Simulation summary

PdCu4Sb (F-43m), Cu-site Pt, on 1 of 16 sublattice sites | DFT (r2SCAN) | DOS near EF (about ±0.4 eV) 0.410 states/eV per atom
Y5SnTe4 (I4/m), neutral H interstitial, 30-site supercell | DFT (r2SCAN) | largest host-atom relaxation distance 0.284 Å
Sc2Pb3Ge (Pm) | DFT-PBEsol | cell volume per atom 23.3 A^3/atom
Y6RuIn2 (P-62m) | r2SCAN+SOC | DOS near EF (about ±0.4 eV) 1.110 states/eV per atom
MgZrPtPd (F-43m), neutral Pd-on-Zr antisite, 32-atom cell | DFT-PBEsol | DOS near EF (about ±0.4 eV) 0.569 states/eV per atom
HfZr2TiN4 (I-4m2), neutral N vacancy (next to 2 Hf, 1 Ti and 3 Zr), 32-atom host supercell, chemical potentials taken from the elemental phases | DFT-PBEsol | defect formation energy 3.54 eV
(100) PoGa2Se4 surface (I4/m), film thickness 11.3 Å | DFT (LDA) | conduction band minimum below the vacuum level 4.80 eV
CrRu5Si4 (P4/mmm), neutral Ru vacancy (site 2 of 3), 40-site supercell | DFT (r2SCAN) (remark: not the ground state) | DOS near EF (about ±0.4 eV) 0.373 states/eV per atom | spin polarization near the Fermi level 47.77 % | M_tot per cell 10.97 Bohr magnetons | largest single-site spin moment (m_max) 2.888 Bohr magnetons